* Au<sub>2</sub>AgNiIn<sub>2</sub> (C2), +3% biaxial strain in the (010) plane, other dimensions held: r2SCAN meta-GGA average nearest-neighbor distance ⟨d<sub>NN</sub>⟩ 2.680 angstrom, shortest bond length from Au to its first coordination sphere 2.643 angstrom, longest Au–neighbour distance in the first coordination sphere 3.156 angstrom
* Sc<sub>4</sub>Se<sub>3</sub>SCl<sub>4</sub> (Fmm2), +2% biaxial strain in the (001) plane, other dimensions held: r2SCAN+D3(BJ) average nearest-neighbor distance ⟨d<sub>NN</sub>⟩ 2.568 angstrom, shortest bond length from S to its first coordination sphere 2.594 angstrom, longest S–neighbour distance in the first coordination sphere 2.647 angstrom
* Hf3W3Ge2Si (P-62m), on the lattice of Ti3W3Ge2Si: r2SCAN meta-GGA average nearest-neighbor distance ⟨d<sub>NN</sub>⟩ 2.569 angstrom, ⟨d⟩ from the Hf site to its 13 NNs 2.897 angstrom
* Pb3SiGe4 (R3m), on the lattice of Sn3SiGe4: r2SCAN meta-GGA average nearest-neighbor distance ⟨d<sub>NN</sub>⟩ 2.534 angstrom, ⟨d⟩ from the Pb site to its 4 NNs 2.747 angstrom
* Ru<sub>2</sub>CuNi (Pmm2), on the lattice of Ru2PtNi: r2SCAN meta-GGA average nearest-neighbor distance ⟨d<sub>NN</sub>⟩ 2.584 angstrom, ⟨d⟩ from the Cu site to its 12 NNs 2.662 angstrom
* Zn<sub>3</sub>Ge (Pm-3m), on the lattice of Cu3Ge: r2SCAN meta-GGA average nearest-neighbor distance ⟨d<sub>NN</sub>⟩ 2.596 angstrom, ⟨d⟩ from the Zn site to its 12 NNs 2.596 angstrom
* Mg2Hg5S7 (R3m), +4.5% shear strain between [0001] and [1-100]: HSE06 hybrid DFT average nearest-neighbor distance ⟨d<sub>NN</sub>⟩ 2.515 angstrom, shortest bond length from Mg to its first coordination sphere 2.455 angstrom, longest Mg–neighbour distance in the first coordination sphere 2.495 angstrom
* Cd<sub>8</sub>S<sub>6</sub>SeTe (R3m), +2% uniaxial strain along [0001], other dimensions held: r2SCAN meta-GGA average nearest-neighbor distance ⟨d<sub>NN</sub>⟩ 2.594 angstrom, shortest bond length from Se to its first coordination sphere 2.645 angstrom, longest Se–neighbour distance in the first coordination sphere 2.657 angstrom
* AcCuTeO6 (P312), +1.2% shear strain between [11-20] and [0001]: HSE06 hybrid DFT average nearest-neighbor distance ⟨d<sub>NN</sub>⟩ 1.990 angstrom, shortest bond length from O to its first coordination sphere 1.917 angstrom, longest O–neighbour distance in the first coordination sphere 1.984 angstrom
* Li<sub>2</sub>BaSnO<sub>4</sub> (I-42m), on the lattice of Li2BaGeO4: r2SCAN meta-GGA average nearest-neighbor distance ⟨d<sub>NN</sub>⟩ 2.048 angstrom, ⟨d⟩ from the Sn site to its 4 NNs 1.953 angstrom
* LuTl<sub>2</sub>InCl<sub>6</sub> (R3), on the lattice of ScTl2InCl6: DFT (PBEsol) average nearest-neighbor distance ⟨d<sub>NN</sub>⟩ 2.712 angstrom, ⟨d⟩ from the Lu site to its 6 NNs 2.563 angstrom
* Al3InSe4 (Pm-3m), +1.6% uniaxial strain along [110], other dimensions held: DFT (PBEsol) average nearest-neighbor distance ⟨d<sub>NN</sub>⟩ 2.762 angstrom, shortest bond length from Al to its first coordination sphere 2.762 angstrom, longest Al–neighbour distance in the first coordination sphere 2.784 angstrom
* Au<sub>3</sub>AgZn<sub>4</sub> (R-3m), +3.38% shear strain between [0001] and [11-20]: r2SCAN meta-GGA average nearest-neighbor distance ⟨d<sub>NN</sub>⟩ 2.679 angstrom, shortest bond length from Zn to its first coordination sphere 2.666 angstrom, longest Zn–neighbour distance in the first coordination sphere 3.196 angstrom
* PtS (platinum monosulfide) (P4<sub>2</sub>/mmc), -4.5% biaxial strain in the (100) plane, other dimensions held: r2SCAN meta-GGA average nearest-neighbor distance ⟨d<sub>NN</sub>⟩ 2.242 angstrom, shortest bond length from Pt to its first coordination sphere 2.237 angstrom, longest Pt–neighbour distance in the first coordination sphere 2.258 angstrom
* Pt<sub>4</sub>Ag (I4/m), on the lattice of Pt4Cu: r2SCAN meta-GGA average nearest-neighbor distance ⟨d<sub>NN</sub>⟩ 2.721 angstrom, ⟨d⟩ from the Ag site to its 12 NNs 2.747 angstrom
* K<sub>2</sub>PbI<sub>4</sub> (C2/m), on the lattice of Rb2PbI4: HSE06 hybrid DFT average nearest-neighbor distance ⟨d<sub>NN</sub>⟩ 3.366 angstrom, ⟨d⟩ from the K site to its 12 NNs 4.175 angstrom